Simulation summary

Crystal  Case  Functional  Remark  Calculated mean energy of the second-lowest minority-spin impurity band in the gap (above the valence band edge) [eV]  Calculated bottom of the second-lowest minority-spin impurity band in the gap (above the valence band edge) [eV]  Calculated top of the second-lowest minority-spin impurity band in the gap (above the valence band edge) [eV]  Filling of the second-lowest minority-spin impurity band in the gap [%]  Share on Bi of the second-lowest minority-spin impurity band in the gap [%]  Contribution from atoms neighbouring the Bi impurity to the second-lowest-lying minority-spin defect band in the gap [%]
4H-SiC:Bi (P63mc, [Bi] = 1.3×10²¹ cm⁻³, 2.78% of C sites)  neutral dopant in a periodic supercell, hexagonal site with 4 Si neighbors, undoped r2SCAN lattice parameters, 3m site symmetry, without SOC  TASK on r2SCAN geometries  not checked against measurements; another form is close in energy, and other methods may prefer it; the valence band edge is ill-defined  0.71  0.32  1.02  100  32  14